Simulation summary

| Crystal | Space group | Case | Theory | Result |
|---|---|---|---|---|
| Hf₈C₅ | R3̄m | C-site N (site 3 of 3), 1 in 10 | DFT (PBEsol) | lattice parameter a 6.498 Å; c lattice constant 15.79 Å; mean distance between the dopant and its 6 nearest neighbours 2.281 Å; change in cell volume per atom -0.781 % |
| AgInBi | Imm2 | - | DFT (PBEsol) | lattice parameter a 3.206 Å; lattice constant b 4.233 Å; c lattice constant 10.65 Å; D_calc 9.920 g/cm^3; mean nearest-neighbour distance 3.084 Å; shortest interatomic distance d_min 3.028 Å |